DFT results

Calculations on Pd3MgSr3 (Cmcm) with DFT-r2SCAN yield a calculated bandgap energy of 0.00 eV.

With PBEsol+DMFT, we obtain for Be3MnSe4 (P-43m) (remark: not the ground state) a calculated bandgap energy of 3.08 eV.

Calculations on a (0001) film of Nb5Ta2 (approximately 13 Å thick, {111} in cubic notation) with HISS yield a calculated bandgap energy of 0.00 eV.

With DFT-r2SCAN, we obtain for the PdBaO3 (010) surface (C2/m) (film thickness 5.6 Å) a calculated bandgap energy of 1.67 eV.

Calculations on a (100) film of CoSn2 (cobalt distannide) (about 13 Å thick, with zirconium in place of the outermost tin) with HSE12s yield a calculated bandgap energy of 0.00 eV.

Calculations on Al2Zn2Pd3 (R-3m) with DFT (LDA) yield a calculated bandgap energy of 0.00 eV.

Calculations on Au2Nb3 (I4/mmm) with r2SCAN+SOC yield a calculated bandgap energy of 0.00 eV.

With DFT-PBEsol, we obtain for the Sn2HfMg (10-10) surface (R-3m) (film thickness 3.8 Å) a calculated bandgap energy of 0.00 eV.

With DFT-HSE06, we obtain for Al3Ga2AsSb4 (Cm) a calculated bandgap energy of 1.12 eV.

Calculations on InCuSiSe4 (C2) with GW (G₀W₀@HSE06) yield a calculated bandgap energy of 2.36 eV.

Calculations on the BiRuSb (010) surface (P2_1/c) (film thickness 10.2 Å) with DFT-HSE06 yield a calculated bandgap energy of 0.00 eV.

Calculations on the CdBaOS (11-20) surface (P6_3mc) (film thickness 8.3 Å) with HISS yield a calculated bandgap energy of 3.68 eV.

Calculations on a (110) film of TiNaCs2Cl6 (about 11 Å thick, with bromine in place of the outermost chlorine) with DFT-HSE06 yield a calculated bandgap energy of 1.88 eV.

Calculations on Ni2MoTi3 (P4/mmm) with DFT-PBEsol yield a calculated bandgap energy of 0.00 eV.

Calculations on Bi5SbSe3Te6 (Cm) with rVV10 (remark: doubtful: the gap is so narrow that the bands may be crossed or inverted) yield a calculated bandgap energy of 0.09 eV.

With DFT-r2SCAN, we obtain for Zn4Pt8Si3Ge (Cm) a calculated bandgap energy of 0.00 eV.